Relaxed structures from a DFT study of Cr on Cd's site in Mg3CdTe4 (P-43m)

They can include metastable forms and reference structures, such as a clean host or a free molecule. Learned potentials proposed many of the starting structures, and made any amorphous part.

A periodic cell (Cd5CrMg18Te24, charge +2, net moment 2 μB), relaxed in HSE06:
48
Lattice="6.4584 -6.4584 6.4584 6.4584 -6.4584 -6.4584 6.4584 12.9167 0" pbc="T T T"
Cr 6.45 -6.451 -6.446
Te 7.963 -4.951 -4.951
Te 11.407 4.953 -4.952
Te 11.265 -1.669 -4.83
Te 8.106 1.668 -4.827
Mg 9.688 0.001 -3.262
Mg 9.718 -6.52 -3.22
Mg 6.395 -3.198 -3.223
Mg 12.975 3.199 -3.223
Mg 9.657 6.523 -3.222
Te 11.242 -4.818 -1.667
Te 8.109 -1.667 -1.684
Te 11.268 1.666 -1.682
Te 8.132 4.816 -1.672
Te 4.81 -4.809 -1.632
Te 14.511 -1.611 -1.611
Te 4.861 1.608 -1.61
Te 14.562 4.81 -1.636
Te 1.5 -1.501 -1.49
Te 17.861 1.511 -1.496
Mg 16.112 -3.245 -0.068
Mg 3.259 3.243 -0.069
Cd 6.458 -6.458 -0.003
Cd 12.897 -6.393 0
Mg 9.693 -3.215 -0.003
Cd 6.519 -0.037 -0.001
Cd 12.858 0.035 0.001
Mg 9.68 3.216 -0.005
Cd 6.479 6.389 -0.004
Mg 9.667 -9.658 0.065
Mg 9.704 9.663 0.062
Te 11.259 -8.052 1.649
Te 8.088 -4.826 1.621
Te 4.85 -1.665 1.65
Te 11.271 -1.624 1.638
Te 8.101 1.627 1.638
Te 11.284 4.828 1.621
Te 8.11 8.058 1.644
Te 14.519 1.67 1.652
Mg 9.693 -6.382 3.236
Mg 6.534 -3.217 3.233
Mg 12.909 -3.218 3.221
Mg 9.684 -0.001 3.239
Mg 6.46 3.217 3.221
Mg 12.834 3.217 3.237
Mg 9.674 6.384 3.231
Te 8.07 -1.612 4.86
Te 11.299 1.607 4.862

A periodic cell (Cd5CrMg18Te24, charge +1, net moment 3 μB), relaxed in HSE06:
48
Lattice="6.4584 -6.4584 6.4584 6.4584 -6.4584 -6.4584 6.4584 12.9167 0" pbc="T T T"
Te 8.006 -4.987 -4.965
Te 11.345 4.996 -4.956
Te 11.262 -1.663 -4.834
Te 8.105 1.662 -4.833
Mg 9.709 -6.517 -3.255
Mg 6.441 -3.273 -3.295
Mg 12.924 3.276 -3.298
Mg 9.685 0.001 -3.246
Mg 9.651 6.522 -3.245
Te 4.844 -4.835 -1.652
Te 11.24 -4.834 -1.66
Te 8.099 -1.696 -1.697
Te 11.273 1.696 -1.697
Te 8.127 4.832 -1.655
Te 14.529 4.833 -1.656
Te 14.49 -1.612 -1.623
Te 4.884 1.612 -1.616
Te 1.665 -1.579 -1.476
Te 17.716 1.581 -1.455
Cd 12.908 -6.425 -0.01
Mg 9.674 -3.236 0.01
Mg 16.119 -3.202 -0.04
Cd 6.51 -0.067 -0.003
Cd 12.865 0.062 -0.006
Mg 3.249 3.202 -0.043
Mg 9.697 3.236 0.012
Cd 6.467 6.424 -0.002
Cd 12.917 6.456 0.012
Mg 3.313 -3.283 0.051
Mg 16.058 3.286 0.055
Te 11.276 -8.081 1.631
Te 11.271 -1.62 1.625
Te 8.099 1.622 1.628
Te 8.1 8.086 1.635
Te 8.092 -4.849 1.666
Te 4.89 -1.698 1.679
Te 14.479 1.698 1.677
Te 11.279 4.851 1.669
Mg 12.921 -3.208 3.219
Mg 9.689 0.005 3.239
Mg 6.446 3.209 3.218
Mg 9.731 -6.434 3.251
Mg 6.493 -3.288 3.315
Mg 12.88 3.288 3.312
Mg 9.65 6.441 3.258
Te 8.094 -1.631 4.851
Te 11.283 1.637 4.859
Cr 12.915 6.446 6.358

A periodic cell (Cd5CrMg18Te24, net moment 4 μB), relaxed in HSE06:
48
Lattice="6.4584 -6.4584 6.4584 6.4584 -6.4584 -6.4584 6.4584 12.9167 0" pbc="T T T"
Te 8.085 -4.825 -4.965
Te 11.283 4.831 -4.967
Te 11.304 -1.609 -4.819
Te 8.063 1.613 -4.821
Mg 9.658 -6.449 -3.306
Mg 6.468 -3.25 -3.301
Mg 12.899 3.254 -3.304
Mg 9.71 6.453 -3.306
Mg 12.904 -3.241 -3.232
Mg 9.683 0.003 -3.224
Te 4.853 -4.852 -1.679
Te 11.239 -4.835 -1.661
Te 8.09 -1.669 -1.658
Te 11.279 1.672 -1.66
Te 8.131 4.836 -1.661
Te 14.52 4.849 -1.681
Te 14.517 -1.64 -1.623
Te 4.855 1.639 -1.619
Te 1.648 -1.648 -1.496
Te 17.728 1.644 -1.49
Cd 12.869 -6.454 -0.008
Mg 3.299 -3.294 0.022
Mg 16.099 -3.275 -0.021
Mg 9.667 -3.25 0.015
Cd 6.477 -0.033 -0.003
Cd 12.894 0.031 -0.01
Mg 3.272 3.277 -0.021
Mg 9.702 3.251 0.014
Mg 16.075 3.291 0.023
Cd 6.505 6.454 -0.003
Cd 12.917 6.455 0.01
Te 11.275 -1.633 1.62
Te 8.094 1.636 1.622
Te 11.242 -8.066 1.659
Te 8.077 -4.84 1.679
Te 4.857 -1.664 1.657
Te 14.511 1.664 1.652
Te 11.293 4.84 1.679
Te 8.13 8.069 1.661
Mg 12.921 -3.215 3.227
Mg 9.687 0.003 3.217
Mg 9.666 -6.461 3.309
Mg 6.451 -3.254 3.307
Mg 12.92 3.253 3.305
Mg 9.707 6.462 3.31
Te 8.089 -1.605 4.834
Te 11.285 1.607 4.838
Cr 6.459 -6.459 6.431

A periodic cell (Cd5CrMg18Te24, charge -1, net moment 5 μB), relaxed in HSE06:
48
Lattice="6.4584 -6.4584 6.4584 6.4584 -6.4584 -6.4584 6.4584 12.9167 0" pbc="T T T"
Cr 6.47 -6.467 -6.434
Te 8.067 -4.829 -4.836
Te 11.284 -1.624 -4.829
Te 8.085 1.628 -4.831
Te 11.305 4.837 -4.836
Mg 9.647 -6.43 -3.258
Mg 12.899 3.255 -3.251
Mg 9.72 6.435 -3.257
Mg 6.47 -3.249 -3.25
Mg 12.912 -3.223 -3.226
Mg 9.684 0.004 -3.227
Mg 6.455 3.223 -3.225
Te 8.096 -8.095 -1.63
Te 11.28 -4.828 -1.635
Te 8.082 -1.625 -1.63
Te 14.564 -1.641 -1.64
Te 4.807 1.639 -1.636
Te 11.288 1.629 -1.629
Te 8.088 4.829 -1.636
Te 11.276 8.095 -1.63
Mg 9.718 -9.717 -0.031
Cd 12.906 -6.476 -0.003
Mg 9.677 -3.234 -0.003
Mg 16.177 -3.206 0.033
Cd 6.432 -0.001 0.001
Cd 12.937 -0.004 -0.006
Mg 3.196 3.211 0.031
Mg 9.69 3.236 -0.003
Cd 6.47 6.477 0.005
Cd 12.914 6.457 -0.012
Mg 9.653 9.718 -0.033
Te 11.273 -8.089 1.637
Te 8.085 -4.82 1.634
Te 4.811 -1.631 1.636
Te 11.282 -1.634 1.629
Te 8.087 1.635 1.63
Te 14.555 1.629 1.631
Te 11.281 4.823 1.635
Te 8.101 8.094 1.642
Mg 6.415 -3.254 3.248
Mg 9.687 0.002 3.232
Mg 12.949 3.249 3.242
Mg 9.648 -6.489 3.251
Mg 9.727 6.495 3.259
Te 8.09 -1.637 4.815
Te 11.283 1.637 4.821
Te 14.517 4.845 4.842
Te 4.862 -4.853 4.858

A periodic cell (Cd5CrMg18Te24, charge +4), relaxed in HSE06:
48
Lattice="6.4584 -6.4584 6.4584 6.4584 -6.4584 -6.4584 6.4584 12.9167 0" pbc="T T T"
Cr 6.45 -6.45 -6.444
Te 7.856 -5.051 -5.052
Te 11.507 5.062 -5.054
Te 11.282 -1.669 -4.801
Te 8.089 1.67 -4.801
Mg 9.686 0.001 -3.27
Mg 9.815 -6.547 -3.163
Mg 6.349 -3.113 -3.161
Mg 13.017 3.115 -3.162
Mg 9.556 6.555 -3.162
Te 8.094 -8.083 -1.678
Te 11.251 -4.778 -1.66
Te 8.134 -1.673 -1.68
Te 11.24 1.671 -1.678
Te 8.122 4.777 -1.664
Te 11.283 8.079 -1.668
Te 14.516 -1.567 -1.584
Te 4.86 1.567 -1.578
Te 11.523 -11.507 -1.39
Te 7.834 11.52 -1.38
Mg 16.019 -3.321 -0.122
Mg 3.352 3.321 -0.121
Cd 6.463 -6.464 -0.023
Cd 12.898 -6.338 -0.006
Mg 9.694 -3.21 0.018
Cd 6.595 -0.019 -0.001
Cd 12.781 0.011 -0.005
Mg 9.676 3.21 0.017
Cd 6.48 6.334 -0.004
Mg 9.581 -9.582 0.112
Mg 3.336 -3.336 0.111
Te 11.277 -8.052 1.61
Te 8.062 -4.849 1.62
Te 4.859 -1.636 1.61
Te 14.507 1.636 1.607
Te 11.308 4.849 1.618
Te 8.092 8.061 1.608
Te 11.249 -1.63 1.669
Te 8.123 1.63 1.67
Mg 12.756 3.114 3.148
Mg 9.773 -6.321 3.154
Mg 12.881 -3.228 3.229
Mg 6.608 -3.121 3.152
Mg 6.488 3.227 3.228
Mg 9.603 6.329 3.152
Mg 9.687 0.001 3.262
Te 8.049 -1.609 4.904
Te 11.324 1.607 4.909

A periodic cell (Cd5CrMg18Te24, charge +4), relaxed in HSE06 with forces of up to 0.13 eV/Å left:
48
Lattice="6.4584 -6.4584 6.4584 6.4584 -6.4584 -6.4584 6.4584 12.9167 0" pbc="T T T"
Te 7.982 -4.946 -4.925
Te 11.397 4.954 -4.928
Te 11.288 -1.682 -4.822
Mg 6.379 -3.227 -3.268
Mg 9.693 -0.02 -3.274
Mg 12.994 3.232 -3.256
Mg 9.653 6.522 -3.259
Mg 9.719 -6.529 -3.241
Te 11.247 -4.807 -1.66
Te 8.085 -1.676 -1.711
Te 11.262 1.689 -1.712
Te 8.124 4.831 -1.678
Te 8.118 -8.106 -1.641
Te 14.516 -1.602 -1.6
Te 4.849 1.598 -1.605
Te 11.248 8.112 -1.644
Te 11.386 -11.385 -1.511
Te 7.974 11.395 -1.502
Cd 12.911 6.456 -0.067
Cr 12.914 -12.908 0.001
Cd 12.903 -6.437 0.025
Mg 3.247 -3.229 0.041
Mg 9.664 -3.234 -0.013
Mg 16.152 -3.209 -0.038
Cd 6.53 -0.021 -0.018
Cd 12.843 0.011 -0.013
Mg 3.247 3.213 -0.041
Mg 9.687 3.233 -0.017
Mg 16.117 3.235 0.04
Cd 6.506 6.408 0.012
Te 11.224 -8.056 1.648
Te 8.067 -4.846 1.622
Te 14.54 -4.761 1.628
Te 11.237 -1.618 1.637
Te 8.129 1.617 1.639
Te 14.48 1.672 1.645
Te 11.293 4.842 1.62
Te 4.882 -1.664 1.658
Te 8.137 8.067 1.661
Mg 9.667 -6.397 3.25
Mg 12.886 -3.222 3.25
Mg 6.499 3.212 3.239
Mg 9.698 6.398 3.248
Mg 6.542 -3.23 3.253
Mg 9.69 -0.001 3.292
Mg 12.834 3.23 3.259
Te 8.076 -1.615 4.889
Te 11.301 1.607 4.895

A periodic cell (Cd5CrMg18Te24, charge -2), relaxed in HSE06:
48
Lattice="6.4584 -6.4584 6.4584 6.4584 -6.4584 -6.4584 6.4584 12.9167 0" pbc="T T T"
Te 7.896 -4.953 -4.937
Te 11.441 4.931 -4.932
Te 11.241 -1.683 -4.833
Te 8.107 1.669 -4.83
Mg 9.593 -6.431 -3.324
Mg 6.431 -3.294 -3.283
Mg 12.926 3.285 -3.285
Mg 9.758 6.424 -3.315
Mg 12.888 -3.247 -3.232
Mg 9.682 -0.001 -3.242
Mg 6.46 3.226 -3.223
Te 11.243 -4.856 -1.677
Te 8.084 -1.665 -1.676
Te 11.288 1.65 -1.671
Te 8.113 4.832 -1.678
Te 8.143 -8.138 -1.645
Te 14.532 -1.647 -1.634
Te 4.822 1.623 -1.623
Te 11.219 8.127 -1.636
Cd 12.91 6.446 -0.066
Cd 12.89 -6.476 0.012
Mg 9.668 -3.26 -0.012
Cd 6.451 -0.044 -0.008
Cd 12.912 0.013 -0.005
Mg 9.692 3.24 -0.015
Mg 16.192 3.157 -0.034
Cd 6.471 6.45 0.015
Mg 9.626 9.743 -0.021
Mg 16.207 -3.147 0.053
Mg 3.143 3.121 0.063
Te 4.815 -1.647 1.645
Te 11.264 -1.645 1.627
Te 8.091 1.626 1.621
Te 14.542 1.634 1.636
Te 11.237 -8.107 1.657
Te 8.089 -4.832 1.651
Te 11.262 4.819 1.65
Te 8.114 8.091 1.66
Mg 9.675 -0.011 3.245
Mg 9.638 -6.499 3.283
Mg 6.432 -3.27 3.26
Mg 12.917 3.248 3.253
Mg 9.713 6.485 3.282
Te 8.096 -1.667 4.831
Te 11.261 1.641 4.832
Te 4.92 -4.919 4.896
Te 14.441 4.886 4.891
Cr 12.907 6.436 6.359

A periodic cell (Cd5CrMg18Te24, charge -2, net moment 4 μB), relaxed in HSE06:
48
Lattice="6.4584 -6.4584 6.4584 6.4584 -6.4584 -6.4584 6.4584 12.9167 0" pbc="T T T"
Te 8.016 -4.87 -4.857
Te 11.327 4.849 -4.854
Te 11.253 -1.676 -4.814
Te 8.094 1.661 -4.813
Mg 9.637 -6.442 -3.282
Mg 6.443 -3.258 -3.258
Mg 12.912 3.247 -3.259
Mg 9.716 6.432 -3.278
Mg 9.68 -0.002 -3.245
Te 11.253 -4.822 -1.672
Te 8.097 -1.651 -1.66
Te 11.271 1.634 -1.653
Te 8.104 4.8 -1.676
Te 14.575 4.786 -1.665
Te 11.244 8.115 -1.657
Te 14.535 -1.65 -1.636
Te 4.82 1.625 -1.628
Cd 12.901 -6.473 0
Mg 9.679 -3.244 -0.008
Mg 16.173 -3.194 0.032
Cd 6.458 -0.031 -0.011
Cd 12.905 -0.001 -0.01
Mg 3.178 3.171 0.036
Mg 9.679 3.225 -0.01
Mg 16.171 3.189 -0.032
Cd 6.463 6.448 0.002
Cd 12.911 6.445 -0.027
Mg 9.645 9.71 -0.024
Te 8.102 -4.803 1.648
Te 4.812 -1.64 1.627
Te 11.265 -1.64 1.63
Te 8.09 1.621 1.625
Te 14.542 1.625 1.622
Te 11.249 4.789 1.648
Te 11.249 -8.11 1.655
Te 8.104 8.095 1.658
Mg 6.436 -3.249 3.24
Mg 12.906 -3.235 3.231
Mg 9.676 -0.01 3.24
Mg 6.443 3.213 3.223
Mg 12.913 3.229 3.236
Mg 9.651 -6.484 3.255
Mg 9.7 6.468 3.255
Te 8.1 -1.664 4.81
Te 11.256 1.64 4.813
Te 14.513 4.823 4.823
Te 11.305 8.065 4.828
Cr 12.907 6.439 6.398

A periodic cell (Cd5CrMg18Te24, charge +4, net moment 4 μB), relaxed in HSE06:
48
Lattice="6.4584 -6.4584 6.4584 6.4584 -6.4584 -6.4584 6.4584 12.9167 0" pbc="T T T"
Te 7.97 -4.956 -4.952
Te 11.406 4.959 -4.95
Mg 6.387 -3.224 -3.258
Mg 9.694 -0.008 -3.27
Mg 12.988 3.22 -3.254
Mg 9.669 6.536 -3.251
Mg 9.709 -6.533 -3.243
Mg 6.45 3.24 -3.216
Te 11.229 -4.814 -1.671
Te 8.093 -1.68 -1.706
Te 11.268 1.684 -1.703
Te 8.145 4.838 -1.681
Te 8.112 -8.112 -1.628
Te 14.498 -1.599 -1.607
Te 4.867 1.605 -1.607
Te 11.266 8.106 -1.629
Te 1.51 -1.508 -1.491
Te 17.848 1.516 -1.502
Mg 16.121 -3.218 -0.058
Mg 3.252 3.225 -0.064
Cd 12.92 6.453 -0.05
Cr 12.909 -12.908 0.001
Cd 12.888 -6.409 0.017
Mg 3.254 -3.239 0.041
Mg 9.673 -3.232 -0.003
Cd 6.53 -0.046 -0.014
Cd 12.85 0.036 -0.005
Mg 9.695 3.225 -0.013
Cd 6.509 6.392 0.001
Mg 16.119 3.238 0.052
Te 11.235 -8.057 1.649
Te 8.074 -4.843 1.645
Te 14.543 -4.777 1.624
Te 11.247 -1.611 1.644
Te 8.109 1.623 1.639
Te 4.82 4.794 1.617
Te 11.295 4.835 1.642
Te 8.133 8.07 1.645
Te 4.868 -1.67 1.655
Te 14.495 1.672 1.655
Mg 6.474 3.217 3.238
Mg 9.671 6.39 3.243
Mg 9.693 -6.398 3.252
Mg 6.532 -3.22 3.257
Mg 9.68 -0.007 3.289
Mg 12.847 3.219 3.263
Te 8.059 -1.608 4.884
Te 11.296 1.608 4.885

A periodic cell (Cd5CrMg18Te24, charge -2, net moment 4 μB), relaxed in HSE06:
48
Lattice="6.4584 -6.4584 6.4584 6.4584 -6.4584 -6.4584 6.4584 12.9167 0" pbc="T T T"
Cr 6.476 -6.445 -6.449
Te 8.061 -4.837 -4.825
Te 11.271 -1.648 -4.822
Te 8.101 1.661 -4.815
Te 11.321 4.857 -4.846
Mg 9.658 -6.438 -3.254
Mg 12.913 3.263 -3.261
Mg 9.722 6.446 -3.264
Mg 6.458 -3.248 -3.243
Mg 12.911 -3.226 -3.227
Mg 9.69 0.009 -3.237
Mg 6.448 3.224 -3.222
Te 8.12 -8.122 -1.657
Te 8.102 4.81 -1.662
Te 4.799 -4.8 -1.647
Te 11.276 -4.814 -1.645
Te 8.097 -1.628 -1.642
Te 14.557 -1.637 -1.641
Te 4.813 1.63 -1.631
Te 11.289 1.641 -1.645
Mg 9.724 -9.719 -0.033
Cd 12.913 -6.479 0.014
Mg 9.685 -3.228 0.005
Mg 16.183 -3.187 0.029
Cd 6.439 -0.016 0.004
Cd 12.93 0.005 -0.005
Mg 3.189 3.193 0.029
Mg 9.683 3.226 -0.003
Cd 12.919 6.447 -0.002
Cd 6.475 6.469 0
Mg 9.645 9.718 -0.037
Te 4.805 -1.642 1.633
Te 11.282 -1.627 1.636
Te 8.085 1.629 1.633
Te 14.557 1.641 1.629
Te 11.255 -8.106 1.662
Te 8.107 -4.791 1.658
Te 11.25 4.792 1.659
Te 8.109 8.107 1.653
Mg 6.425 -3.251 3.246
Mg 9.68 -0.003 3.24
Mg 12.931 3.244 3.243
Mg 9.642 -6.486 3.261
Mg 9.719 6.49 3.259
Te 8.098 -1.656 4.808
Te 11.268 1.646 4.814
Te 14.499 4.847 4.845
Te 4.867 -4.855 4.852

A periodic cell (Cd5CrMg18Te24, charge +1, net moment 3 μB), relaxed in DD-RSH-CAM with forces of up to 0.15 eV/Å left:
48
Lattice="6.4584 -6.4584 6.4584 6.4584 -6.4584 -6.4584 6.4584 12.9167 0" pbc="T T T"
Te 8.012 -4.96 -4.934
Te 11.317 4.97 -4.938
Te 11.264 -1.663 -4.831
Te 8.109 1.669 -4.83
Mg 9.709 -6.498 -3.256
Mg 6.455 -3.26 -3.284
Mg 12.943 3.262 -3.281
Mg 9.683 -0.003 -3.25
Mg 9.642 6.542 -3.232
Te 8.08 -8.078 -1.659
Te 4.849 -4.829 -1.654
Te 11.248 -4.829 -1.657
Te 8.106 -1.685 -1.686
Te 11.263 1.699 -1.699
Te 8.128 4.828 -1.662
Te 14.488 -1.621 -1.629
Te 4.877 1.621 -1.617
Te 1.686 -1.637 -1.516
Te 17.67 1.608 -1.485
Mg 16.106 -3.216 -0.058
Cd 6.459 -6.46 0.018
Cd 12.912 -6.424 -0.011
Mg 9.678 -3.237 0.007
Cd 6.512 -0.058 -0.001
Cd 12.858 0.052 -0.01
Mg 3.247 3.199 -0.028
Mg 9.692 3.238 0.013
Cd 6.461 6.421 -0.004
Mg 3.316 -3.293 0.056
Mg 16.052 3.303 0.073
Te 11.28 -8.078 1.642
Te 11.266 -1.626 1.63
Te 8.105 1.629 1.632
Te 8.101 8.082 1.638
Te 8.101 -4.845 1.671
Te 4.88 -1.695 1.685
Te 14.479 1.688 1.666
Te 11.273 4.842 1.671
Mg 12.918 -3.21 3.218
Mg 9.687 0.003 3.236
Mg 6.444 3.207 3.214
Mg 9.731 -6.434 3.255
Mg 6.504 -3.275 3.308
Mg 12.882 3.27 3.298
Mg 9.64 6.429 3.252
Te 8.106 -1.636 4.855
Te 11.278 1.634 4.851
Cr 6.486 -6.457 6.332

A periodic cell (Cd5CrMg18Te24, net moment 4 μB), relaxed in DD-RSH-CAM:
48
Lattice="6.4584 -6.4584 6.4584 6.4584 -6.4584 -6.4584 6.4584 12.9167 0" pbc="T T T"
Te 8.108 -4.804 -4.927
Te 11.261 4.809 -4.929
Te 11.301 -1.613 -4.815
Te 8.066 1.617 -4.816
Mg 9.669 -6.45 -3.293
Mg 6.468 -3.241 -3.289
Mg 12.9 3.244 -3.291
Mg 9.7 6.453 -3.294
Mg 9.683 0.003 -3.225
Te 4.849 -4.848 -1.682
Te 11.241 -4.826 -1.66
Te 8.099 -1.668 -1.657
Te 11.271 1.67 -1.659
Te 8.128 4.827 -1.661
Te 14.524 4.845 -1.684
Te 14.518 -1.646 -1.627
Te 4.853 1.645 -1.623
Te 1.67 -1.668 -1.534
Te 17.706 1.665 -1.53
Cd 12.872 -6.453 -0.008
Mg 3.3 -3.295 0.023
Mg 16.096 -3.278 -0.021
Mg 9.668 -3.248 0.015
Cd 6.479 -0.031 -0.004
Cd 12.892 0.028 -0.01
Mg 9.701 3.25 0.014
Mg 3.276 3.28 -0.021
Mg 16.073 3.293 0.023
Cd 6.503 6.453 -0.004
Cd 12.917 6.455 0.011
Te 11.271 -1.637 1.624
Te 8.098 1.641 1.625
Te 11.243 -8.071 1.659
Te 8.082 -4.834 1.68
Te 4.853 -1.663 1.656
Te 14.516 1.663 1.653
Te 11.288 4.835 1.68
Te 8.129 8.074 1.662
Mg 12.921 -3.215 3.225
Mg 9.687 0.003 3.214
Mg 6.446 3.217 3.224
Mg 9.676 -6.457 3.298
Mg 6.454 -3.244 3.296
Mg 12.917 3.244 3.294
Mg 9.697 6.458 3.299
Te 8.095 -1.607 4.83
Te 11.279 1.608 4.833
Cr 6.459 -6.459 6.433

A periodic cell (Cd5CrMg18Te24, charge -1, net moment 5 μB), relaxed in DD-RSH-CAM:
48
Lattice="6.4584 -6.4584 6.4584 6.4584 -6.4584 -6.4584 6.4584 12.9167 0" pbc="T T T"
Cr 6.471 -6.467 -6.434
Te 8.085 -4.811 -4.819
Te 11.282 -1.626 -4.824
Te 8.086 1.631 -4.826
Te 11.286 4.819 -4.819
Mg 9.652 -6.429 -3.253
Mg 9.715 6.434 -3.253
Mg 6.471 -3.245 -3.245
Mg 12.913 -3.224 -3.227
Mg 9.684 0.004 -3.228
Mg 6.454 3.223 -3.226
Mg 12.898 3.25 -3.246
Te 8.099 -8.098 -1.635
Te 11.28 -4.821 -1.636
Te 8.088 -1.626 -1.631
Te 14.565 -1.647 -1.644
Te 4.806 1.645 -1.64
Te 11.281 1.63 -1.63
Te 8.089 4.823 -1.638
Te 11.274 8.097 -1.635
Mg 9.714 -9.713 -0.03
Cd 12.908 -6.476 -0.004
Mg 9.678 -3.233 -0.002
Mg 16.172 -3.21 0.032
Cd 6.434 0 0.001
Cd 12.936 -0.005 -0.006
Mg 3.2 3.215 0.031
Mg 9.689 3.235 -0.003
Cd 6.468 6.477 0.004
Cd 12.914 6.456 -0.01
Mg 9.657 9.713 -0.033
Te 11.271 -8.092 1.64
Te 8.09 -4.815 1.637
Te 4.808 -1.633 1.638
Te 11.279 -1.637 1.632
Te 8.09 1.639 1.633
Te 14.558 1.631 1.633
Te 11.276 4.818 1.637
Te 8.103 8.098 1.644
Mg 9.653 -6.487 3.248
Mg 6.416 -3.25 3.245
Mg 9.687 0.002 3.231
Mg 12.948 3.245 3.239
Mg 9.721 6.493 3.255
Te 4.843 -4.836 4.84
Te 8.096 -1.639 4.811
Te 11.277 1.639 4.817
Te 14.536 4.828 4.824

A periodic cell (Cd5CrMg18Te24, charge +4), relaxed in DD-RSH-CAM:
48
Lattice="6.4584 -6.4584 6.4584 6.4584 -6.4584 -6.4584 6.4584 12.9167 0" pbc="T T T"
Cr 12.91 6.462 -6.451
Te 7.917 -4.999 -4.987
Te 11.452 5.001 -4.988
Te 11.265 -1.684 -4.842
Te 8.103 1.682 -4.839
Mg 9.689 -6.513 -3.251
Mg 6.381 -3.245 -3.256
Mg 9.686 0 -3.272
Mg 12.983 3.243 -3.257
Mg 9.689 6.515 -3.252
Mg 12.923 -3.226 -3.216
Mg 6.449 3.23 -3.221
Te 11.229 -4.817 -1.683
Te 8.096 -1.686 -1.712
Te 11.273 1.681 -1.71
Te 8.143 4.819 -1.687
Te 8.127 -8.119 -1.635
Te 14.525 -1.601 -1.601
Te 4.852 1.601 -1.606
Te 11.248 8.116 -1.623
Te 11.445 -11.444 -1.441
Te 7.92 11.451 -1.439
Cd 6.463 -6.462 -0.036
Cd 12.881 -6.395 -0.003
Mg 3.23 -3.225 0.026
Mg 9.667 -3.238 -0.013
Mg 16.149 -3.205 -0.043
Cd 6.542 -0.029 -0.017
Cd 12.839 0.03 -0.022
Mg 3.221 3.198 -0.044
Mg 9.708 3.243 -0.012
Mg 16.136 3.226 0.027
Cd 6.493 6.386 -0.002
Te 8.079 -4.832 1.622
Te 8.12 1.637 1.648
Te 11.294 4.836 1.619
Te 11.226 -8.062 1.679
Te 4.865 -1.673 1.677
Te 11.247 -1.625 1.652
Te 14.506 1.676 1.685
Te 8.14 8.065 1.677
Mg 9.655 -6.385 3.246
Mg 6.543 -3.246 3.244
Mg 12.822 3.246 3.246
Mg 9.712 6.384 3.236
Mg 9.684 0.003 3.287
Te 8.066 -1.618 4.882
Te 11.307 1.621 4.884

A periodic cell (Cd5CrMg18Te24, charge +4, net moment 2 μB), relaxed in DD-RSH-CAM:
48
Lattice="6.4584 -6.4584 6.4584 6.4584 -6.4584 -6.4584 6.4584 12.9167 0" pbc="T T T"
Cr 6.457 -6.438 -6.447
Te 11.335 4.906 -4.858
Te 8.056 -4.859 -4.829
Te 11.262 -1.696 -4.825
Mg 9.675 -0.023 -3.289
Mg 9.722 -6.547 -3.201
Mg 6.341 -3.214 -3.238
Mg 13.007 3.218 -3.234
Mg 9.642 6.509 -3.218
Te 11.252 -4.756 -1.678
Te 8.088 -1.673 -1.722
Te 11.25 1.669 -1.744
Te 8.108 4.803 -1.66
Te 14.513 -1.6 -1.609
Te 4.846 1.592 -1.635
Te 17.771 1.582 -1.561
Te 14.556 4.817 -1.626
Te 11.253 8.095 -1.632
Te 1.544 -1.525 -1.506
Mg 16.153 -3.194 -0.054
Mg 3.256 3.196 -0.072
Cd 12.91 -6.463 0.027
Mg 3.245 -3.227 -0.005
Mg 9.655 -3.204 0.005
Cd 6.507 -0.031 -0.036
Cd 12.842 0.042 -0.023
Mg 9.698 3.216 -0.045
Mg 16.093 3.229 0.036
Cd 6.529 6.423 0.007
Cd 12.903 6.456 -0.014
Te 11.217 -8.062 1.624
Te 8.091 -4.836 1.63
Te 14.534 -4.739 1.603
Te 11.246 -1.609 1.64
Te 8.134 1.604 1.63
Te 11.28 4.791 1.638
Te 4.867 -1.675 1.672
Te 14.498 1.651 1.658
Te 8.155 8.087 1.66
Mg 9.666 -6.427 3.243
Mg 6.558 -3.237 3.248
Mg 12.879 -3.203 3.235
Mg 6.55 3.218 3.215
Mg 9.69 6.374 3.227
Mg 9.708 0.005 3.277
Mg 12.878 3.227 3.267
Te 8.093 -1.608 4.872
Te 11.305 1.619 4.899

A periodic cell (Cd5CrMg18Te24, charge -2), relaxed in DD-RSH-CAM:
48
Lattice="6.4584 -6.4584 6.4584 6.4584 -6.4584 -6.4584 6.4584 12.9167 0" pbc="T T T"
Te 7.951 -4.874 -4.889
Te 11.238 -1.688 -4.817
Te 8.107 1.672 -4.821
Te 11.398 4.824 -4.837
Mg 9.602 -6.454 -3.313
Mg 6.403 -3.264 -3.251
Mg 9.74 6.436 -3.302
Mg 12.892 -3.241 -3.23
Mg 9.682 0 -3.243
Mg 6.46 3.221 -3.227
Mg 12.979 3.231 -3.231
Te 11.23 -4.843 -1.702
Te 8.089 -1.665 -1.679
Te 11.282 1.647 -1.663
Te 8.119 4.815 -1.705
Te 8.154 -8.143 -1.638
Te 14.544 -1.64 -1.629
Te 4.818 1.617 -1.629
Te 11.208 8.135 -1.641
Cd 12.879 -6.464 0.012
Mg 9.682 -3.249 -0.023
Mg 16.184 -3.174 0.033
Cd 6.473 -0.034 -0.006
Cd 12.886 -0.005 -0.004
Cr 19.309 -0.022 -0.024
Mg 16.2 3.148 -0.031
Mg 3.173 3.159 0.028
Mg 9.677 3.235 -0.021
Cd 6.479 6.446 0.012
Cd 12.906 6.447 -0.033
Mg 9.604 9.746 -0.024
Te 11.252 -1.658 1.645
Te 4.795 -1.636 1.618
Te 8.097 1.638 1.633
Te 14.552 1.618 1.614
Te 11.227 -8.128 1.664
Te 8.12 -4.803 1.65
Te 11.235 4.794 1.655
Te 8.142 8.095 1.676
Mg 6.47 -3.222 3.206
Mg 9.676 -0.004 3.241
Mg 12.892 3.22 3.216
Mg 9.644 -6.489 3.264
Mg 9.723 6.474 3.283
Te 4.947 -4.863 4.833
Te 8.101 -1.661 4.814
Te 11.252 1.651 4.812
Te 14.43 4.862 4.83
